DFT results

LiCuGa [P63/mmc, no. 194] / r2SCAN, for the best-conducting or the mean polarisation / lowest plasmon energy (best-conducting or mean polarization): 13.85 eV
YMgAl [P-62m, no. 189], wavelength: 532, thickness: 10 / r2SCAN, for the best-conducting or the mean polarisation / lowest plasmon energy (best-conducting or mean polarization): 12.98 eV
Ba3Bi5Sb4 [P4/mmm, no. 123] / r2SCAN+rVV10, for the best-conducting or the mean polarisation / lowest plasmon energy (best-conducting or mean polarization): 12.48 eV
TcRuAl2 [Fm-3m, no. 225], wavelength: 633, thickness: 10 / PBEsol, for the best-conducting or the mean polarisation / lowest plasmon energy (best-conducting or mean polarization): 2.35 eV
CaPb3Sn [Cmmm] / r2SCAN, for the best-conducting or the mean polarisation / lowest plasmon energy (best-conducting or mean polarization): 12.64 eV
CsCl-type PdAl, wavelength: 633, thickness: 10 / PBEsol, for the best-conducting or the mean polarisation / lowest plasmon energy (best-conducting or mean polarization): 2.21 eV
NbSe3 [P21/m, no. 11] / r2SCAN, for the best-conducting or the mean polarisation / lowest plasmon energy (best-conducting or mean polarization): 20.50 eV
Au3Cd5 [I4/mcm, no. 140] / r2SCAN, for the best-conducting or the mean polarisation (remark: above a zero of ε1 at 7.63 eV that is too damped to count) / lowest plasmon energy (best-conducting or mean polarization): 9.07 eV
MgAl2Ge3 [I41/amd, no. 141] / r2SCAN, for the best-conducting or the mean polarisation / lowest plasmon energy (best-conducting or mean polarization): 16.50 eV
CaZr2CF4 [P-3m1, no. 164] / r2SCAN+rVV10, for the best-conducting or the mean polarisation / lowest plasmon energy (best-conducting or mean polarization): 2.39 eV
Sr2InN [Cmcm, no. 63], wavelength: 1064, thickness: 10 / PBEsol, for the best-conducting or the mean polarisation (remark: above a zero of ε1 at 1.93 eV that is too damped to count) / lowest plasmon energy (best-conducting or mean polarization): 7.11 eV
TaWTe4 [Pmn21, no. 31] / r2SCAN, for the best-conducting or the mean polarisation / lowest plasmon energy (best-conducting or mean polarization): 19.36 eV
NbMo2Al [P42/mmc, no. 131] / r2SCAN, for the best-conducting or the mean polarisation / lowest plasmon energy (best-conducting or mean polarization): 21.13 eV
Sn3TaS8 [P-3m1], wavelength: 633, thickness: 200 / PBEsol, for the best-conducting or the mean polarisation / lowest plasmon energy (best-conducting or mean polarization): 0.80 eV
SrCd4Al [Cmmm, no. 65], wavelength: 532, thickness: 10 / PBEsol, for the best-conducting or the mean polarisation / lowest plasmon energy (best-conducting or mean polarization): 8.48 eV
YSe2S [Cmcm, no. 63] / r2SCAN, for the best-conducting or the mean polarisation / lowest plasmon energy (best-conducting or mean polarization): 3.50 eV